DFT results

## a shorted capacitor of polar (Pca21) Hf0.5Zr0.5O2 (001) between W(110) electrodes, 8 cation planes thick, ordered alloy, bcc W strained to fit the film, abrupt single-domain model, polarization counted from cubic fluorite, polarized from bottom to top, with one added O atom between cation planes 2 and 3 from the bottom, one per 79 Å², neutral cell
PBEsol on r2SCAN+rVV10 geometries results
remark: not checked against measurements; the added atom left the layer that it was put in
uncorrected E_form of the added O (reference O2, 0 K): -0.95 eV